| crystal | system | functional | remark | surface-normal component of the infrared intensity per cell [km/mol] |
|---|---|---|---|---|
| α-cristobalite SiO2(101) slab bearing 4.9 single silanols (≡Si-OH) per square nanometer of surface | band of the O-H stretch of weakly hydrogen-bonded OH bonded to Si (one mode per cell) at the reacting site after the step Mo(CO)6 → Mo(CO)5* + CO, 1.6 nm² cell | GGA-PBEsol | not checked against measurements; the product may have lower forms | 42 |